First-principles data

PW6B95-D3(BJ)//ωB97X-D3(BJ) gives the gas-phase abstraction SiH3CH3 + OH → SiH3CH2 + H2O an enthalpy change of the reaction at 298 K of -63.6 kJ/mol.